Calculated properties

When an O atom (bonded to C, and to Hf of the surface; O-C 1.17 Å, O-surface Hf 2.41 Å; one of 2 alike) of intact adsorbed W(CO)6 on clean monoclinic HfO₂(1̄11) surface (θ = 0.76 nm⁻²) is calculated with HSE06 ΔSCF on r²SCAN+rVV10 geometries (remark: its lab check passed, but had no case like this), the core-level O 1s binding energy (from the vacuum level of the adsorbate-free surface, calibrated to one measured line) is 538.26 eV and the core-level O 1s binding-energy shift (relative to the substrate's own line) is 2.77 eV.